sodium bisulfide (NaSH) (P2_1/m) was studied in r2SCAN, where its 1D u_rms(Na) at 0 K equals 0.080 Å, its 1D u_rms(H) at 0 K equals 0.182 Å and its 1D u_rms(S) at 0 K equals 0.067 Å.
spinel MnCr2S4 (Fd-3m) was studied in r2SCAN, where its 1D u_rms(Mn) at 0 K equals 0.046 Å, its 1D u_rms(Cr) at 0 K equals 0.041 Å and its 1D u_rms(S) at 0 K equals 0.048 Å.